* (110) La2RhSn4 surface in Amm2, 8.1 Å film: BEEF-vdW (remark: doubtful: it includes the strain energy of another functional's geometry) surface energy γ 0.90 J m⁻²
* Ta2W2MoS10, two-dimensional (2D) nanosheet: DFT (LDA) electron affinity χ 5.83 eV
* Ba8AuAg3 in R-3m, neutral missing Ba atom (VBa) (next to 2 Ag and 1 Au), 24-atom cell, from the pure elements: DFT-HSE06 (remark: doubtful: it includes the strain energy of another functional's geometry) E_form 1.41 eV
* GaAlSe3 in Cmc21, sheet, 1 layer: DFT (LDA) (remark: doubtful: it includes the strain energy of another functional's geometry) formation energy -0.68 eV atom⁻¹